Crystal	Space group	Theory	Formation energy from the elements [eV atom⁻¹]
NaAsSeS	Cc, no. 9	DFT (r2SCAN)	-0.67
potassium magnesium arsenide KMg2As2	I4/mmm, no. 139	DFT (r2SCAN)	-0.68
beta-RbCuC2	-	r2SCAN+rVV10	0.28
calcium vanadium oxide Ca2VO4	I41/acd, no. 142	r2SCAN+U	-3.04
intermetallic HfTi2Ni9	R-3m, no. 166	DFT (r2SCAN)	-0.47
La2FeCrO6	P21/c	r2SCAN+U	-3.01
Cr2SbAsO6	R3	DFT (r2SCAN)	-1.90
europium selenide EuSe2	I4/mcm, no. 140	r2SCAN+rVV10	-1.59